Computed values

PBEsol gives rhombohedral SrCdNBr [No. 166] (remark: doubtful) an orientationally averaged electronic relative permittivity εr,∞ of 6.551 and a n∞ (orientational average) of 2.560. PBEsol gives TaVPd2 [P4mm] an electronic DOS in a window of about ±0.4 eV centered on the Fermi energy of 0.850 states/eV per atom, a highest Gamma-point phonon wavenumber of the calculated cell of 258.8 cm^-1 and a ΔE_mix vs. P4/nmm TaPd and P4/nmm VPd of 9.721 meV/atom.